Simulation summary

PET-OMat-S (machine-learned potential) predicts that tetragonal SrRuGe3 [I4mm, tetragonal] has an E_f of -0.40 eV atom⁻¹.

PBEsol predicts that hexagonal VIr3 [P6_3/mmc, hexagonal] has a lowest zone-center optical phonon frequency (negative if imaginary) of 87.83 cm-1.